When cyclo[C(CHCH3)CHCHCHCHCH](ads) + O(ads) → cyclo[C(CHCH2)CHCHCHCHCH](ads) + OH(ads) on Ru(0001) is calculated with harmonic transition-state theory on rev-vdW-DF2 (remark: this method missed its lab check on barriers), the log10 of the forward rate constant in s⁻¹ at 200 °C, per site at unit coverages is -2.7, the log10 of the forward rate constant in s⁻¹ at 300 °C, per site at unit coverages is -0.1, the log10 of the forward rate constant in s⁻¹ at 400 °C, per site at unit coverages is 1.8 and the log10 kb (s⁻¹ per site, unit coverages) at 300 °C is 2.6.
When the Langmuir–Hinshelwood step CH3CH2OH* + N(CH3)2* → HN(CH3)2* + CH3CH2O* on Mo(110) is calculated with harmonic transition-state theory on RPBE//rev-vdW-DF2, the log10 of the forward rate constant in s⁻¹ at 200 °C, per site at unit coverages is 7.9, the log10 of the forward rate constant in s⁻¹ at 300 °C, per site at unit coverages is 8.7, the log10 of the forward rate constant in s⁻¹ at 400 °C, per site at unit coverages is 9.3 and the log10 kb (s⁻¹ per site, unit coverages) at 300 °C is 1.2.